Compound & Symmetry & Theory & Density of states within about 0.4 eV of the Fermi level [states/eV per atom] \\
\hline
tetragonal LaRhAs & I4_1md & DFT-r2SCAN & 0.545 \\